DFT results

Experimentally, CaTiSiO5 (C2/c) has a density of 3.53 g/cm³ (titanite, calculated from X-ray cell).
Q: What does DFT (r2SCAN) give for titanite (calcium titanium silicate) in C2/c?
A: The D_calc is 3.54 g/cm^3, the formation energy ΔE_cp relative to the most competing phases is -28 meV/atom and the atomisation energy per atom is 6.53 eV per atom.

Q: What does DFT (r2SCAN) give for cubic Sc8Ag4Ga3Sn in Pm-3m?
A: The atomic volume is 19.9 Å³/atom.

Q: What does DFT (r2SCAN) give for the (1 0 7) face of tetragonal CoAg6Al2 in I4/mmm?
A: The work function Φ is 4.45 eV.

Measurements on Dy2O3 (Ia-3) find a bulk modulus of 150 GPa (293 K).
Task: estimate the DFT (r2SCAN) result for Dy2O3 in R-3m (no spin).
Answer: B_0 143 GPa

Task: estimate the DFT (r2SCAN) result for the (1 1 0) face of tetragonal Li4Zn5Ga2SiAs8 in P-42m.
Answer: E_surf 0.59 J m⁻²

Task: estimate the r²SCAN+rVV10 result for rhombohedral Ta16W16O87Te in R3m.
Answer: enthalpy of formation -2.62 eV per atom

Q: What does DFT (r2SCAN) give for cubic Ta7Ru16Al9 in Fm-3m?
A: The B_0 is 254 GPa.

Task: estimate the r²SCAN+rVV10 result for monoclinic Ba2VSe4 in P2_1/m.
Answer: B_0 31 GPa

Task: estimate the DFT (r2SCAN) result for tetragonal TiFeSb in P4_2/mmc.
Answer: modulus of elasticity in shear 60 GPa and modulus of elasticity 148 GPa

Q: What does DFT (r2SCAN) give for the (0001) face of trigonal Ni3Pt8Cu in P-3m1?
A: The F adsorption energy (r2SCAN) is 0.85 eV.

Task: estimate the RPBE result for the (01-12) face of rhombohedral ordered TbSe0.5S0.5 in R3m.
Answer: DFT-RPBE adsorption energy E_ads of N -0.82 eV

Task: estimate the DFT (r2SCAN) result for the (310) surface of Ti4TaC5 in I4/m.
Answer: work function Φ 4.09 eV

Q: What does r²SCAN+rVV10 give for the (0 0 1) face of tetragonal ZnAu2O4 in I4_1/amd?
A: The E_vac − E_VBM (semilocal DFT) is 7.26 eV and the electron affinity χ from a semilocal functional is 6.05 eV.

Task: estimate the hybrid DFT (HSE06) result for Cu2HgIn2S5 in Cm.
Answer: theoretical energy band gap 0.80 eV

Q: What does hybrid DFT (HSE06) give for Si4Te5Se3 in I-4?
A: The theoretical minimum direct band gap is 2.53 eV.

Q: What does DFT (r2SCAN) give for trigonal Li11Ga4C24 in P-3m1?
A: The atomic volume is 10.6 Å³/atom.